DFT results

According to HSE06+D3, SiBr2Cl (#12) has a minimum distance from Cl to its nearest neighbors of 2.031 Å and a maximum distance from Cl to its first-shell neighbors of 2.031 Å. At the r2SCAN level, CsRbHOCl (#1) (remark: doubtful) shows a minimum distance from Cl to its nearest neighbors of 2.878 Å and a maximum distance from Cl to its first-shell neighbors of 2.878 Å. According to r2SCAN+D3(BJ), AgBrCl (#11) has a minimum distance from Cl to its nearest neighbors of 2.480 Å and a maximum distance from Cl to its first-shell neighbors of 2.480 Å.